DFT results

an O vacancy with added 2 F near the interface of monoclinic HfO2(001) on amorphous SiO2, 1.5 Å into the monoclinic HfO2 from interface 1
functional: HISS
remark: one site in one model; a lower state of another sort isn't counted; not checked against measurements
binding energy (positive if bound) relative to 2 free F atoms (Fermi level at the VBM of monoclinic HfO2): 4.07 eV
binding energy (positive if bound) relative to 2 free F atoms (Fermi level at mid-gap of monoclinic HfO2): 10.58 eV

zinc-blende GaAs in F-43m, O on As's site next to interstitial H, net spin 1 μB at charge +1 and 0 μB at charge 0, in a metastable form at charge 0
functional: HISS
remark: one charge is never the lowest (negative U); it has rearranged away from the named sites; one vibration describes it poorly; from an extrapolated curve; such barriers missed their lab check, and real ones can be far lower
Marcus capture barrier (hole capture at charge 0): 0.00 eV

amorphous Ta3N5, reaction Ta-N + HCl → Ta-Cl + H-N of one molecule with one Ta-N bond, at one 2.04 Å bond picked as typical, with the attacked Ta bonded to 5 N, and the leaving N to 4 Ta at angles of 97°, 98° and 140° to the bond
functional: r2SCAN+rVV10
remark: this method missed its lab check on reaction energies; a learned potential made the glass; other bonds change too; the search is unsure in glasses with a metal; the molecule splits at another bond first; the attacked bond doesn't fully break
reaction energy (from the free gas and the empty glass, negative if favourable): 1.35 eV

hexagonal BN, boron–beryllium defect pair (B(N)–Be(B)), at the measured lattice, charge +3, atom: Be with 3 N at 1.73 to 1.78 Å and 1 B at 2.00 Å, part of the defect
functional: r2SCAN ΔSCF
remark: such values missed their lab check, which had only other elements; functionals differ on Be's initial-state shifts
initial-state part of the Be 1s shift (relative to Be on B's site at charge -1): 8.64 eV
final-state (screening) part of the Be 1s shift (relative to Be on B's site at charge -1): -0.64 eV

Al(CH₃)₂Cl* → Al(CH₃)₂* + Cl* on Al-terminated RuAl(100) with 2.5 EtCp nm⁻² preadsorbed, periodic surface cell of 1.61 square nanometres
functional: r2SCAN+rVV10//rev-vdW-DF2
remark: the same calculation in rev-vdW-DF2 missed its lab check on clean surfaces' barriers; the saddle has no imaginary mode on a rigid slab; the layer rearranges into a higher form than its reference, and a lower one may exist; the search may have missed a lower arrangement of the layer; the clean surface's cell may differ in width; it binds differently on the clean surface
energy of the transition state less that on the clean surface, both relative to the gas: 0.88 eV

transition state for diffusion of C into the stepped Ru(101̄5) surface, 1.0 C/nm², most stable surface site ↔ most stable subsurface site within the top 2.15 Å
functional: rev-vdW-DF2
largest displacement of a host atom: 0.73 Å
strain energy of the host lattice: 1.34 eV

fluorite CaF₂, carbon at the fluorine position (C(F))
functional: r2SCAN
remark: this charge state isn't settled
distance from the C atom to its nearest neighbour, Ca (charge -3): 2.19 Å
displacement of the C atom from the lattice site (charge -3): 0.00 Å

tetragonal BaTiO₃ in P4mm, palladium at the barium position (Pd(Ba))
functional: r2SCAN
remark: the perfect host is probably unstable at 0 K; the spin is unsure
local moment on the Pd atom (charge -1, in its PAW sphere): 0.80 μB

hexagonal WSe₂ (2H, P63/mmc) with 6.25% Cl occupancy of the Se site (2.0×10²¹ Cl atoms/cm³), charge-neutral periodic doped supercell of the layered bulk, at the pristine r2SCAN+rVV10 lattice parameters
functional: r2SCAN on r2SCAN+rVV10 geometries
remark: the same calculation in HSE06 missed its lab check
change from spin-orbit coupling in the optical effective mass (undoped host with as many electrons in rigid bands): 14 %

alpha-quartz SiO₂, carbon–germanium defect pair (C(Si)–Ge(Si)), total magnetic moment 0 μB for q = 0 and 1 μB for q = -1
functional: HSE06
remark: one charge is never the lowest (negative U); one vibration describes it poorly; from an extrapolated curve; such barriers missed their lab check, and real ones can be far lower
classical capture barrier from the configuration-coordinate curves (electron capture at charge 0): 0.24 eV
Marcus capture barrier (electron capture at charge 0): 0.20 eV
Marcus capture barrier (hole capture at charge -1): 1.80 eV

hydroxyl-covered m-HfO₂(1̄11) with terminal OH at 2.3/nm², bridging OH at 2.3/nm² and H₂O at 2.3/nm², C atom (bonded to H, N and C; one of 2 alike) of intact adsorbed pyridine, surface coverage 0.76 nm⁻²
functional: r2SCAN ΔSCF on r2SCAN+rVV10 geometries
remark: not checked against measurements
core-level C 1s binding-energy shift (relative to C bonded to H, N and C in gaseous pyridine): -0.28 eV
initial-state part of the C 1s shift (relative to C bonded to H, N and C in gaseous pyridine): 0.99 eV
final-state (screening) part of the C 1s shift (relative to C bonded to H, N and C in gaseous pyridine): -1.27 eV

bixbyite In₂O₃ in Ia3̄, molybdenum–silicon defect pair (Mo(In)–Si(In)), charge +2, spin 1, on the In site with 6 O at a mean 2.19 Å and the In site with 6 O at a mean 2.19 Å, about C1 symmetry, nucleus: Mo with 6 O at 1.92 to 2.27 Å, part of the defect and with the most spin
functional: r2SCAN on HSE06 geometries
net spin on the atom (in its Voronoi cell): 1.550 electrons

CH₄ on hydroxylated α-Al₂O₃(11̄02) (4.1 terminal OH, 4.1 bridging OH per nm²), adsorbed as the whole molecule, 0.82 per square nanometre
functional: ωB97M-V//r2SCAN+rVV10
remark: not checked against measurements
adsorption energy (negative if bound): -0.23 eV

amorphous In-Ga-Zn oxide (In:Ga:Zn = 4:2:3), Zn atom (neighbours O at 1.91, 1.97, 1.99 and 2.00 Å; nearest metal Ga at 2.97 Å; 3.87 Å from the defect) at an O vacancy holding one H (charge 0; as H on metal; the missing O was bonded to 1 In, 1 Ga and 1 Zn; nearest metals Ga at 2.1 Å, Zn at 2.2 Å, In at 2.5 Å, Zn at 3.0 Å and Zn at 3.5 Å)
functional: HSE06 on r2SCAN geometries
remark: not checked against measurements; a learned potential made the glass; it may ionize in a larger cell; the isotropic part lacks core polarization; this form is never the stable one in HSE06
isotropic ⁶⁷Zn hyperfine coupling: 14.3 MHz
principal ⁶⁷Zn hyperfine value (smallest in size): 13.3 MHz
principal ⁶⁷Zn hyperfine value (middle in size): 13.6 MHz
principal ⁶⁷Zn hyperfine value (largest in size): 16.0 MHz

amorphous In-Ga-Zn oxide (In:Ga:Zn = 3:2:1), In atom (bonded to 6 O; 3.60 Å from the defect) at an O vacancy holding one H (charge -1; as H on metal; the missing O was bonded to 2 In and 2 Ga; nearest metals Ga at 1.7 Å, Ga at 1.9 Å, In at 2.9 Å, In at 3.4 Å and In at 3.4 Å)
functional: HSE06 on r2SCAN geometries
remark: such values missed their lab check, which had only other elements; a learned potential made the glass; it may ionize in a larger cell; metals trap two of the electrons, and in HSE06 such forms are almost never as stable as charge +1; includes a lasting rearrangement of the glass
quadrupole coupling C_Q of ¹¹⁵In: -371 MHz

4H-SiC, fluorine–silicon defect pair (F(C)–Si(C)), 4H polytype, charge 0, spin 1/2, on the quasi-cubic site of C and the quasi-cubic site of C, about C1 symmetry, nucleus: F with 1 Si at 1.62 Å, part of the defect, 2.19 Å from the atom with the most spin
functional: HSE06
remark: in a test radical the isotropic part was over 25% off the all-electron value
isotropic ¹⁹F hyperfine coupling a: 546 MHz
axial ¹⁹F hyperfine coupling b (A∥ = a + 2b): 49.6 MHz

one additional F atom incorporated in an amorphous Ru₃₇Ta₃₇N₂₆ matrix, in one cell, at the most stable site, with nearby atoms Ta 2.11, Ta 2.20, Ta 2.23, N 2.31, Ta 2.69 Å away, without zero-point energy
functional: RPBE on rescaled r2SCAN geometries
remark: not checked against measurements; a learned potential made the glass
solution energy at the most stable site (per atom, from F2 gas): -2.06 eV

Si2CN4 in Aea2, K on C's site
functional: r2SCAN
remark: this charge state isn't settled
distance from the K atom to its nearest neighbour, C (charge +3): 2.90 Å
displacement of the K atom from the lattice site (charge +3): 1.72 Å
distance from the K atom to its nearest neighbour, N (charge +2): 2.74 Å
displacement of the K atom from the lattice site (charge +2): 1.41 Å
distance from the K atom to its nearest neighbour, N (charge 0): 2.51 Å
displacement of the K atom from the lattice site (charge 0): 2.46 Å

tetragonal GeO₂, cadmium at the germanium position (Cd(Ge)), charge 0, spin 1, about D2h symmetry, nucleus: Ge with 6 O at 1.84 to 1.93 Å, 2.94 Å from the atom with the most spin, mean of 2 alike
functional: HSE06
quadrupole coupling eQVzz/h of ⁷³Ge: -27.0 MHz
field-gradient asymmetry η: 0.31
net spin on the atom (in its Voronoi cell): -0.004 electrons
net s spin on the atom (in its PAW sphere): -0.004 electrons
net p spin on the atom (in its PAW sphere): -0.004 electrons
net d spin on the atom (in its PAW sphere): 0.001 electrons

reactant-side complex in the gas-phase protolytic ligand exchange InCl₃ + (CH₃)₃CNH₂ → In((CH₃)₃CNH)Cl₂ + HCl, S = 0
functional: r2SCAN-D4//ωB97X-D3(BJ)
remark: not checked against measurements
enthalpy at 298 K relative to the separated reactants: -141.7 kJ/mol

unsupported 8-cation-layer (011) slab cleaved from ferroelectric o-Hf₀.₅Zr₀.₅O₂ (Pca21), polar axis ∥ c, Hf–Zr alternating planes, -3% biaxial strain, 1(OH⁻ on +P face + H⁺ on −P face) per 35 Å²
functional: LDA on r2SCAN+rVV10 geometries
remark: not checked against measurements; it may have no barrier to the lower form; sensitive to the arrangement of H; only metastable
vacuum level at the polarization's positive face minus that at its negative face: 0.86 eV

PbTiO₃ crystallized in a perovskite lattice, (111)-oriented film, biaxial strain 0%, space group Cm (No. 8), pc axes with a ≤ b ≤ c, single domain, 0 K, strain-clamped
functional: PBEsol
remark: the same calculation in r2SCAN+rVV10 missed its lab check; the cell is polar, so this may be a frozen ferroelectric's response; r2SCAN+rVV10 missed a lab check of how strain shifts anatase's soft mode
polarization induced by 1 MV/cm (normal to the film, in the softer sense): 22.96 μC/cm²
energy density stored at 1 MV/cm (normal to the film, in the softer sense): 11.50 J/cm³

polar orthorhombic (Pca21) ZrO2 with uncompensated vacancies on 1.56% of the O sites, (001) film at 0% biaxial strain, Zr32O63 cell, uniform polarization reversal with oxygen crossing the cation planes, through Pbcm
functional: HSE06 on r2SCAN+rVV10 geometries
remark: not checked against measurements
switching barrier: 157.7 meV per formula unit

amorphous multicomponent oxide with In, Ga and Zn cations in a mole ratio of 1:3:2, Zn atom (bonded to 5 O; to 4 O without the defect; 2.52 Å from the defect) at interstitial H (charge -1; as a hydroxyl; nearest metals Ga at 2.3 Å, Zn at 2.5 Å, Zn at 3.0 Å, In at 3.2 Å and Zn at 3.4 Å)
functional: HSE06 on r2SCAN geometries
remark: such values missed their lab check; a learned potential made the glass; metals trap two of the electrons, and in HSE06 such forms are almost never as stable as charge +1
quadrupole coupling C_Q of ⁶⁷Zn: 30.1 MHz